a slab model of the monoclinic HfO₂ (011) surface (P21/c, free-standing, 8 cation layers) (in-plane lattice relaxed, with areas as cut, bare) was studied in r2SCAN+rVV10 (remark: not checked against measurements), where its surface energy per unit area (mean of both faces) equals 1.96 J/m2, its energy with respect to the bulk monoclinic (P21/c) phase equals 570.0 meV per cation and its absolute difference in E_vac between the top and bottom surfaces equals 0.01 eV.

Within one-shot HSE06 on r2SCAN+rVV10 orbitals and geometries, a free-standing (010) film of 6 cation layers cut from antipolar orthorhombic (Pbca) ZrO2 (indexed on a 10.1 × 5.3 × 5.1 Å cell, at +1.5% biaxial strain, bare) (remark: not checked against measurements) is found to have a surface energy per unit area (mean of both faces, relative to the equally strained crystal) of 1.41 J/m2, an energy with respect to strain-free monoclinic bulk (P21/c) of 461.5 meV per cation and a bulk energy change from the unstrained monoclinic (P21/c) phase to the parent crystal at the slab's strain of 75.0 meV per cation.

a slab model of the monoclinic Hf₀.₅Zr₀.₅O₂ (001) surface (P21/c, free-standing, 6 cation layers) (Hf and Zr in alternate planes, 1×2 cell, bare) was studied in LDA on r2SCAN+rVV10 geometries (remark: not checked against measurements), where its surface energy per unit area (mean of both faces) equals 1.78 J/m2, its energy with respect to the bulk monoclinic (P21/c) phase equals 493.6 meV per cation, its parent bulk phase energy with the monoclinic (P21/c) bulk set to zero equals 0.3 meV per cation and its absolute difference in E_vac between the top and bottom surfaces equals 0.00 eV.